Formula & Case & Method & Remark & Result \\
\hline
a bilayer of α-In2Se3 (fourfold side down) on α-In2Se3 (fourfold side up) sliding from AcBbA BcCaB to AcBbA CaAbC stacking & at -2% biaxial strain, sites lettered from the bottom, anions in capitals & optB86b-vdW & not checked against measurements; a layer's own planes slip at some shifts, so it may keep its form only by symmetry & lattice const. (fixed to the 1L value at this strain) 3.966 Å; change in the electrostatic potential offset (upper vacuum plateau minus lower) 30.6 mV; magnitude of ΔP_2D/2 on switching (out-of-plane dipole per unit area) 0.136 pC/m \\
bare Mo(110) surface & reaction C2H3O* + H2O → C2H4O + OH* at a full inhibitor layer of acetic acid (bound by AcOH → C2H3O* + O* + ½ H2; 3.9 per nm²), 1.54 nm² cell, gas at 10 Pa & transition-state theory on rev-vdW-DF2//r²SCAN+rVV10 & r2SCAN+rVV10 missed its lab check on layers' densities and losses & Arrhenius activation energy for reaction from the adsorbed state (250 °C) 0.69 eV; log10 of the first-order rate constant for reaction of the adsorbed species, in s⁻¹, at 250 °C 3.4; log10(k$_{rev}$/s⁻¹) at 250 °C 6.3; activation energy from the local Arrhenius slope for gaseous product desorption at 250 °C 1.01 eV; log10 of the rate coefficient for desorption of the gaseous product in s⁻¹ at 250 °C 8.8; log10 of the reactive sticking probability at 250 °C -8.4 \\
Si–N bond cleavage in SiH(NH$_2$)$_2$-NHSiH$_3$ (a cluster model of H-rich nitride or polysilazane) by OH⁻ in aqueous solution & 3 further explicit waters, etchant at 1 mol/L, associative path & PBE0-D3(BJ)/SMD//B3LYP-D4 & this method missed its lab check & reactant-complex free energy at 25 °C, referenced to the free reactants 25.2 kJ/mol; first transition-state free energy referenced to the reactants at infinite separation (silicon–oxygen bond formation, 25 °C) 56.3 kJ/mol; Gibbs free energy at 25 °C of adduct intermediate Int1 referenced to the infinitely separated reactants 19.1 kJ/mol; TS2 free energy referenced to the free reactants (H-transfer step, T = 25 °C) 54.1 kJ/mol; Gibbs free energy change from the separated reactants to the second intermediate, an adduct, at 25 °C 42.9 kJ/mol; Gibbs free energy of TS3 (Si-N bond cleavage) relative to the separated reactants at 25 °C 51.6 kJ/mol \\
Pca2₁ ZrO$_2$ with 12.5% Ce on the cation sites & stress-free, one quasi-random Zr28Ce4O64 cell, uniform polarization reversal through the tetragonal structure & r²SCAN+rVV10 & not checked against measurements & switching barrier E$_b$ 24.3 meV per formula unit; energy of the polarization-reversed state with respect to the starting state, for a fixed dopant arrangement 2.9 meV per formula unit; spontaneous polarization P$_s$ (half the switched charge along c) 47.7 μC/cm2 \\
N adatom on Ru(0001) already carrying 11.8 O atoms/nm² & 1.02 nm² cell & rev-vdW-DF2 & - & shortest N–Ru bond length between adsorbate and surface 1.92 Å \\
initially bare NiSi(010), in the setting Pnma, whose b is the shortest axis, after adsorbing 10.6 Cl per nm² & removal of one surface atom as Ni(g), 1.13 nm² cell & rev-vdW-DF2//r²SCAN+rVV10 & not checked against measurements; a rebuilt layer, which a real surface needn't reach; an upper bound; the starting surface has a lower form & lowest-energy removal cost among the sites examined, any ligands taken off the surface 5.51 eV \\
amorphous indium zinc oxide with an atomic In:Zn ratio of 1:5 & Zn atom (bonded to 4 O; 2.52 Å from the defect) at interstitial H (charge +1; as a hydroxyl; nearest metals Zn at 2.4 Å, Zn at 2.4 Å, Zn at 2.4 Å, Zn at 2.5 Å and Zn at 2.5 Å) & LAK on r²SCAN geometries & such values missed their lab check; a learned potential made the glass & C_Q(⁶⁷Zn) -22.3 MHz \\
a-Ta$_2$O$_5$ with a surface OH coverage of 4.7 per nm² & reaction O-H* + Ru(tmm)(CO)3 → O-Ru(CO)3(tmm·H)* (Ru(tmm)(CO)3 = tricarbonyl(trimethylenemethane)ruthenium) at a full inhibitor layer of ethanol (bound by EtOH + OH* → C2H5O* + H2O; 4.7 per nm²), less one molecule per cell,, 1.27 nm² cell, gas at 10 Pa & transition-state theory on ωB97M-V//r²SCAN+rVV10 & not checked against measurements; one patch of a glass that a learned potential made; the product can fall back, so it assumes a further step that takes 1 s; the slab has a lower form; with estimated vibrations & log10(r$_{net}$ / s⁻¹) per site at 150 °C, competing reactions neglected -7.6; log10(r$_{net}$ / s⁻¹) per site at 250 °C, competing reactions neglected -6.8; log10(r$_{net}$ / s⁻¹) per site at 350 °C, competing reactions neglected -7.8 \\